r2SCAN gives K₂Na₃LiNi₂O₄ [No. 21] a spin polarization ratio near the Fermi energy of -100 %, a largest on-site spin moment of 0.767 μB and an E_mix (ref. KNa₂NiO₂ and KLi₂NiO₂, both I4/mmm) of 10.46 meV atom⁻¹.
r²SCAN+rVV10 gives a V_Ta⁰ center in Ta₂WCo₉ [No. 123] (calculated in a cell of 48 atoms) a spin polarization ratio near the Fermi energy of -64.47 % and a largest on-site spin moment of 1.352 μB.